## ordered Mg0.5Zn0.5O [P3m1], interstitial hydrogen atom
r²SCAN with HSE06 band edges results
remark: further charges may be stable
(1+/1−) defect level above the top of the valence band: 3.44 eV
(1+/1−) defect level below the bottom of the conduction band: 0.10 eV

## AcSF [P4/nmm], interstitial hydrogen atom
DD-RSH-CAM results
(1+/1−) defect level above the top of the valence band: 3.07 eV
(1+/1−) defect level below the bottom of the conduction band: 0.51 eV

## Mg2Pt3O8 [C2/m], magnesium-site vacancy
HSE results
remark: further charges may be stable
(1−/2−) defect level above the top of the valence band: 1.37 eV
(1−/2−) defect level below the bottom of the conduction band: 1.67 eV

## Na3Cd2AsO6 [C2/m], interstitial arsenic
r²SCAN with HSE06 band edges results
(3+/1+) defect level above the top of the valence band: 2.28 eV
(3+/1+) defect level below the bottom of the conduction band: 0.69 eV
(1+/0) defect level above the top of the valence band: 2.94 eV
(1+/0) defect level below the bottom of the conduction band: 0.03 eV

## CaGeO3 [P-1], germanium-on-calcium antisite defect, 2i Wyckoff site with reduced coordinates (0.07, 0.43, 0.17)
r²SCAN with HSE06 band edges results
remark: further charges may be stable
(2+/0) defect level above the top of the valence band: 3.31 eV
(2+/0) defect level below the bottom of the conduction band: 1.91 eV

## α-Al2O3, zinc dopant on an aluminum site neighboring a zinc dopant on an aluminum site
HSE results
(2+/1+) defect level above the top of the valence band: 0.23 eV
(2+/1+) defect level below the bottom of the conduction band: 7.87 eV
(1+/0) defect level above the top of the valence band: 0.54 eV
(1+/0) defect level below the bottom of the conduction band: 7.56 eV
(0/1−) defect level above the top of the valence band: 1.01 eV
(0/1−) defect level below the bottom of the conduction band: 7.09 eV

## BiCu3S3 [P212121], interstitial H
HSE results
(1+/1−) defect level above the top of the valence band: 0.96 eV
(1+/1−) defect level below the bottom of the conduction band: 0.75 eV

## ordered CuGa0.5Al0.5SeS [C2], selenium-site vacancy
HSE results
(2+/0) defect level above the top of the valence band: 0.34 eV
(2+/0) defect level below the bottom of the conduction band: 1.83 eV
(0/1−) defect level above the top of the valence band: 1.61 eV
(0/1−) defect level below the bottom of the conduction band: 0.56 eV
(1−/2−) defect level above the top of the valence band: 1.83 eV
(1−/2−) defect level below the bottom of the conduction band: 0.34 eV

## La4Al2O9 [P2_1/c], lanthanum-on-aluminum antisite defect, atomic position 4e: 0.15, 0.19, 0.62
DD-RSH-CAM results
(2−/3−) defect level above the top of the valence band: 6.55 eV
(2−/3−) defect level below the bottom of the conduction band: 0.66 eV
(3−/4−) defect level above the top of the valence band: 7.09 eV
(3−/4−) defect level below the bottom of the conduction band: 0.11 eV

## CdAl4Sb4S [R3m], aluminum-site vacancy, 3a position with (x, y, z) = (0, 0, 0.79)
r²SCAN+rVV10 with HSE06 band edges results
(1−/2−) defect level above the top of the valence band: 0.60 eV
(1−/2−) defect level below the bottom of the conduction band: 0.74 eV
(2−/3−) defect level above the top of the valence band: 1.22 eV
(2−/3−) defect level below the bottom of the conduction band: 0.13 eV

## Ag2CdSnS4 [I-42m], Dy on Cd's site
HSE results
remark: 4f levels left out
(1+/0) defect level above the top of the valence band: 1.29 eV
(1+/0) defect level below the bottom of the conduction band: 0.02 eV

## BaMg2Sb2 [P-3m1], K on Ba's site
r²SCAN+rVV10 with HSE06 band edges results
(0/1−) defect level above the top of the valence band: 0.03 eV
(0/1−) defect level below the bottom of the conduction band: 1.33 eV

## B2AsP [P-4m2], oxygen dopant on an arsenic site
HSE results
(1+/0) defect level above the top of the valence band: 0.47 eV
(1+/0) defect level below the bottom of the conduction band: 1.33 eV
(0/1−) defect level above the top of the valence band: 1.35 eV
(0/1−) defect level below the bottom of the conduction band: 0.46 eV

## SrGa2O4 [P2_1/c], gallium-on-strontium antisite defect, atomic position 4e: 0.46, 0.74, 0.15
r²SCAN with HSE06 band edges results
(1+/0) defect level above the top of the valence band: 3.55 eV
(1+/0) defect level below the bottom of the conduction band: 1.38 eV
(0/1−) defect level above the top of the valence band: 3.70 eV
(0/1−) defect level below the bottom of the conduction band: 1.23 eV

## Ge2P2S6 [Pc], chlorine dopant on a sulfur site, 2a position with (x, y, z) = (0.48, 0.45, 0.28)
DD-RSH-CAM results
(1+/1−) defect level above the top of the valence band: 1.57 eV
(1+/1−) defect level below the bottom of the conduction band: 1.63 eV

## Ag2ZnSiTe4 [I-4], fluorine dopant on a tellurium site
HSE results
(1+/1−) defect level above the top of the valence band: 1.29 eV
(1+/1−) defect level below the bottom of the conduction band: 0.27 eV

## CuMgInTe3 [Cm], fluorine dopant on a tellurium site, 2a position with (x, y, z) = (0.84, 0, 0.6)
r²SCAN+rVV10 with HSE06 band edges results
(1+/0) defect level above the top of the valence band: 0.57 eV
(1+/0) defect level below the bottom of the conduction band: 0.85 eV
(0/1−) defect level above the top of the valence band: 0.72 eV
(0/1−) defect level below the bottom of the conduction band: 0.70 eV

## ordered Hf0.5Ti0.5O2 [P-1], titanium-site vacancy
r²SCAN with HSE06 band edges results
(1−/2−) defect level above the top of the valence band: 1.89 eV
(1−/2−) defect level below the bottom of the conduction band: 3.02 eV
(2−/4−) defect level above the top of the valence band: 2.15 eV
(2−/4−) defect level below the bottom of the conduction band: 2.77 eV

## GeAs2O4 [P2_1/c], interstitial oxygen
HSE results
remark: further charges may be stable
(0/2−) defect level above the top of the valence band: 2.07 eV
(0/2−) defect level below the bottom of the conduction band: 1.91 eV

## clinoenstatite (MgSiO3) [P21/c], interstitial Mg
r²SCAN with HSE06 band edges results
remark: further charges may be stable
(2+/0) defect level above the top of the valence band: 5.21 eV
(2+/0) defect level below the bottom of the conduction band: 1.51 eV

## alpha-LiAlSi2O6, aluminum-site vacancy
HSE results
(2−/3−) defect level above the top of the valence band: 2.61 eV
(2−/3−) defect level below the bottom of the conduction band: 4.93 eV

## Sr6TiO8 [Fm-3m], strontium-site vacancy
r²SCAN with HSE06 band edges results
(1−/2−) defect level above the top of the valence band: 1.35 eV
(1−/2−) defect level below the bottom of the conduction band: 3.40 eV

## ordered Mg0.75Zn0.25S [P-43m], sulfur-site vacancy
DD-RSH-CAM results
remark: further charges may be stable
(2+/0) defect level above the top of the valence band: 2.88 eV
(2+/0) defect level below the bottom of the conduction band: 2.22 eV
(0/1−) defect level above the top of the valence band: 4.70 eV
(0/1−) defect level below the bottom of the conduction band: 0.41 eV
(1−/2−) defect level above the top of the valence band: 5.10 eV
(1−/2−) defect level below the bottom of the conduction band: 0.00 eV

## BeSeO3·H2O [P2_12_12_1], oxygen-site vacancy, 4a position with (x, y, z) = (0.23, 0.42, 0.14)
HSE results
remark: further charges may be stable
(2+/0) defect level above the top of the valence band: 2.64 eV
(2+/0) defect level below the bottom of the conduction band: 3.93 eV